Simulation summary

[WC] BP, (110) film, about 10 Å thick: E_vac − E_CBM = 5.15 eV